First-principles data

PtHfSi (space group Pnma, No. 62), r2SCAN structure, axes b < a < c by GGA-PBEsol => resistivity–mean free path product for transport along a, constant-λ approximation 168 ×10⁻¹⁶ Ω m², ρ₀λ product along b (constant mean free path approximation) 106 ×10⁻¹⁶ Ω m², ρ₀λ product along c (constant mean free path approximation) 170 ×10⁻¹⁶ Ω m², ρλ (constant λ, from direction-averaged σ) 141 ×10⁻¹⁶ Ω m²
Ni$_{4}$Y$_{3}$B$_{4}$C$_{3}$ (space group I4/mmm, No. 139), r2SCAN structure by GGA-PBEsol => resistivity–mean free path product for transport along a, constant-λ approximation 17.4 ×10⁻¹⁶ Ω m², ρ₀λ product along c (constant mean free path approximation) 26.7 ×10⁻¹⁶ Ω m², ρλ (constant λ, from direction-averaged σ) 19.7 ×10⁻¹⁶ Ω m²
RhYB$_{4}$ (space group Pbam, No. 55), r2SCAN structure, axes c < a < b by r2SCAN + spin-orbit coupling => resistivity–mean free path product for transport along a, constant-λ approximation 23.9 ×10⁻¹⁶ Ω m², ρ₀λ product along b (constant mean free path approximation) 20.7 ×10⁻¹⁶ Ω m², ρ₀λ product along c (constant mean free path approximation) 36.7 ×10⁻¹⁶ Ω m², ρλ (constant λ, from direction-averaged σ) 25.6 ×10⁻¹⁶ Ω m²
hafnium tin carbide MAX phase (space group P6$_{3}$/mmc, No. 194), r2SCAN structure by LAK => resistivity–mean free path product for transport along a, constant-λ approximation 11.8 ×10⁻¹⁶ Ω m², ρ₀λ product along c (constant mean free path approximation) 20.4 ×10⁻¹⁶ Ω m², ρλ (constant λ, from direction-averaged σ) 13.7 ×10⁻¹⁶ Ω m²
BaSb2 (space group P21/m), r2SCAN structure, axes b < a < c by r²SCAN (remark: without dispersion, so weakly bound layers or chains may lie too far apart; its Fermi surface is small, so slight doping could change this greatly) => ρλ (constant λ, from direction-averaged σ) 282 ×10⁻¹⁶ Ω m²
orthorhombic AlPdY, r2SCAN structure, axes b < a < c by r2SCAN + spin-orbit coupling => resistivity–mean free path product for transport along a, constant-λ approximation 18.6 ×10⁻¹⁶ Ω m², ρ₀λ product along b (constant mean free path approximation) 16.8 ×10⁻¹⁶ Ω m², ρ₀λ product along c (constant mean free path approximation) 26.3 ×10⁻¹⁶ Ω m², ρλ (constant λ, from direction-averaged σ) 19.8 ×10⁻¹⁶ Ω m²
In$_{6}$Au$_{4}$K (space group P$\bar{6}$m2, No. 187), r2SCAN structure by r²SCAN => resistivity–mean free path product for transport along a, constant-λ approximation 21.6 ×10⁻¹⁶ Ω m², ρ₀λ product along c (constant mean free path approximation) 13.3 ×10⁻¹⁶ Ω m², ρλ (constant λ, from direction-averaged σ) 17.8 ×10⁻¹⁶ Ω m²
In$_{2}$Pt$_{8}$As (space group P4/mmm, No. 123), r2SCAN structure by HSE => resistivity–mean free path product for transport along a, constant-λ approximation 19.8 ×10⁻¹⁶ Ω m², ρ₀λ product along c (constant mean free path approximation) 30.6 ×10⁻¹⁶ Ω m², ρλ (constant λ, from direction-averaged σ) 22.5 ×10⁻¹⁶ Ω m²
MgZn2-type Re$_{2}$Sc, r2SCAN structure by r²SCAN => resistivity–mean free path product for transport along a, constant-λ approximation 14.3 ×10⁻¹⁶ Ω m², ρ₀λ product along c (constant mean free path approximation) 9.84 ×10⁻¹⁶ Ω m², ρλ (constant λ, from direction-averaged σ) 12.4 ×10⁻¹⁶ Ω m²
Pt$_{3}$Sb (space group I4/mmm, No. 139), r2SCAN structure by LAK => resistivity–mean free path product for transport along a, constant-λ approximation 39.3 ×10⁻¹⁶ Ω m², ρ₀λ product along c (constant mean free path approximation) 178 ×10⁻¹⁶ Ω m², ρλ (constant λ, from direction-averaged σ) 53.0 ×10⁻¹⁶ Ω m²
ReTi$_{2}$B$_{2}$ (space group P4/mbm, No. 127), r2SCAN structure by r²SCAN => resistivity–mean free path product for transport along a, constant-λ approximation 29.2 ×10⁻¹⁶ Ω m², ρ₀λ product along c (constant mean free path approximation) 10.6 ×10⁻¹⁶ Ω m², ρλ (constant λ, from direction-averaged σ) 18.4 ×10⁻¹⁶ Ω m²
Heusler InCu$_{2}$Lu (space group Fm$\bar{3}$m, No. 225), r2SCAN structure by r2SCAN + spin-orbit coupling => resistivity–mean free path product, constant-λ approximation 13.8 ×10⁻¹⁶ Ω m²
C15 Ir$_{2}$Sc (space group Fd$\bar{3}$m, No. 227), r2SCAN structure by HSE (remark: the lattice has imaginary phonons at 295 K in one or more functionals) => resistivity–mean free path product, constant-λ approximation 19.8 ×10⁻¹⁶ Ω m²
CsCl-type HgCa, r2SCAN structure by r2SCAN + spin-orbit coupling => resistivity–mean free path product, constant-λ approximation 12.2 ×10⁻¹⁶ Ω m²
Ga$_{2}$V$_{3}$N (space group P4$_{1}$32, No. 213), r2SCAN structure by GGA-PBEsol (remark: a lower, magnetic state may exist) => resistivity–mean free path product, constant-λ approximation 37.7 ×10⁻¹⁶ Ω m²
calcium diantimonide (space group P2$_{1}$/m, No. 11), r2SCAN structure, axes b < a < c by r²SCAN (remark: without dispersion, so weakly bound layers or chains may lie too far apart) => ρλ (constant λ, from direction-averaged σ) 69.2 ×10⁻¹⁶ Ω m²
AuYSi (space group P6$_{3}$/mmc, No. 194), r2SCAN structure by r²SCAN => resistivity–mean free path product for transport along a, constant-λ approximation 21.7 ×10⁻¹⁶ Ω m², ρ₀λ product along c (constant mean free path approximation) 18.4 ×10⁻¹⁶ Ω m², ρλ (constant λ, from direction-averaged σ) 20.4 ×10⁻¹⁶ Ω m²
Ru$_{7}$Lu$_{4}$Ge$_{6}$ (space group Im$\bar{3}$m, No. 229), r2SCAN structure by LAK => resistivity–mean free path product, constant-λ approximation 24.9 ×10⁻¹⁶ Ω m²
Au$_{2}$La (space group P6/mmm, No. 191), r2SCAN structure by GGA-PBEsol (remark: the lattice has imaginary phonons at 295 K in one or more functionals) => resistivity–mean free path product for transport along a, constant-λ approximation 10.8 ×10⁻¹⁶ Ω m², ρ₀λ product along c (constant mean free path approximation) 16.5 ×10⁻¹⁶ Ω m², ρλ (constant λ, from direction-averaged σ) 12.2 ×10⁻¹⁶ Ω m²
rubidium hexabromoantimonate(IV) (space group Fm$\bar{3}$m, No. 225), r2SCAN structure by LAK (remark: without dispersion, so weakly bound layers or chains may lie too far apart) => resistivity–mean free path product, constant-λ approximation 64.9 ×10⁻¹⁶ Ω m²
TaPd2 (space group Immm) by HSE (remark: not checked against measurements) => resistivity–mean free path product for transport along a, constant-λ approximation 7.39 ×10⁻¹⁶ Ω m², ρ₀λ product along b (constant mean free path approximation) 8.22 ×10⁻¹⁶ Ω m², ρ₀λ product along c (constant mean free path approximation) 18.7 ×10⁻¹⁶ Ω m², ρλ averaged over directions at constant λ 9.66 ×10⁻¹⁶ Ω m²
NbBe3 (space group R-3m), r2SCAN structure by HSE => resistivity–mean free path product for transport along a, constant-λ approximation 18.1 ×10⁻¹⁶ Ω m², ρ₀λ product along c (constant mean free path approximation) 24.8 ×10⁻¹⁶ Ω m², ρλ (constant λ, from direction-averaged σ) 19.9 ×10⁻¹⁶ Ω m²
Al$_{2}$Pd (space group Fm$\bar{3}$m, No. 225) by r²SCAN (remark: not checked against measurements) => resistivity–mean free path product, constant-λ approximation 7.86 ×10⁻¹⁶ Ω m²
Mg3Ru2 (space group P4132), r2SCAN structure by GGA-PBEsol => resistivity–mean free path product, constant-λ approximation 31.3 ×10⁻¹⁶ Ω m²
ZrPtGa (space group P-62c), r2SCAN structure by r²SCAN => resistivity–mean free path product for transport along a, constant-λ approximation 85.2 ×10⁻¹⁶ Ω m², ρ₀λ product along c (constant mean free path approximation) 18.4 ×10⁻¹⁶ Ω m², ρλ (constant λ, from direction-averaged σ) 38.5 ×10⁻¹⁶ Ω m²
L12 scandium trialuminide by RPBE (remark: not checked against measurements) => resistivity–mean free path product, constant-λ approximation 13.4 ×10⁻¹⁶ Ω m²
Ni$_{3}$MgB$_{2}$ (space group P6$_{4}$22, No. 181), r2SCAN structure by LAK => resistivity–mean free path product for transport along a, constant-λ approximation 57.2 ×10⁻¹⁶ Ω m², ρ₀λ product along c (constant mean free path approximation) 27.6 ×10⁻¹⁶ Ω m², ρλ (constant λ, from direction-averaged σ) 42.2 ×10⁻¹⁶ Ω m²
SnAuY (space group P6$_{3}$mc, No. 186), r2SCAN structure by LAK => resistivity–mean free path product for transport along a, constant-λ approximation 104 ×10⁻¹⁶ Ω m², ρ₀λ product along c (constant mean free path approximation) 193 ×10⁻¹⁶ Ω m², ρλ (constant λ, from direction-averaged σ) 123 ×10⁻¹⁶ Ω m²
In$_{2}$Sr (space group P6$_{3}$/mmc, No. 194), r2SCAN structure by LAK => resistivity–mean free path product for transport along a, constant-λ approximation 103 ×10⁻¹⁶ Ω m², ρ₀λ product along c (constant mean free path approximation) 238 ×10⁻¹⁶ Ω m², ρλ (constant λ, from direction-averaged σ) 127 ×10⁻¹⁶ Ω m²
L12 TaRh3 (space group Pm-3m) by GGA-PBEsol (remark: not checked against measurements) => resistivity–mean free path product, constant-λ approximation 9.69 ×10⁻¹⁶ Ω m²
CuS2 (space group Pnnm), r2SCAN structure, axes c < a < b by LAK => resistivity–mean free path product for transport along a, constant-λ approximation 9.58 ×10⁻¹⁶ Ω m², ρ₀λ product along b (constant mean free path approximation) 15.0 ×10⁻¹⁶ Ω m², ρ₀λ product along c (constant mean free path approximation) 13.6 ×10⁻¹⁶ Ω m², ρλ (constant λ, from direction-averaged σ) 12.3 ×10⁻¹⁶ Ω m²
Nb$_{2}$CP (space group P6$_{3}$/mmc, No. 194), r2SCAN structure by HSE => resistivity–mean free path product for transport along a, constant-λ approximation 13.2 ×10⁻¹⁶ Ω m², ρ₀λ product along c (constant mean free path approximation) 11.5 ×10⁻¹⁶ Ω m², ρλ (constant λ, from direction-averaged σ) 12.6 ×10⁻¹⁶ Ω m²